DFT results

Ta2NbVW2Mo2 (space group Cmcm) by PET-MAD-S 1.6 (machine-learned potential) => E_f -0.1 eV/atom
PtGaSi (space group P4/nmm) by r²SCAN+rVV10 => E_f -0.6 eV/atom
CaZnSi2N4 (space group I-4) by WC => E_f -1.0 eV/atom
Sc2PdZn6 (space group C2/m) by BLYP (remark: doubtful: it includes the strain energy of another functional's geometry) => E_f -0.3 eV/atom
CuC2N3 (copper(I) dicyanamide) (space group Cmcm) by PET-OMat-S+D3(BJ) (machine-learned potential) => E_f 0.3 eV/atom
CSi3 (space group Pmmn) by r²SCAN+rVV10 (remark: doubtful: it includes the strain energy of another functional's geometry) => E_f 0.1 eV/atom
HfTaNb2C4 (space group R3m) by r²SCAN+SOC (remark: doubtful: it includes the strain energy of another functional's geometry) => E_f -0.8 eV/atom
Ag2CuSnSe4 (space group I-42m) by HSE06 (remark: doubtful: it includes the strain energy of another functional's geometry) => E_f -0.3 eV/atom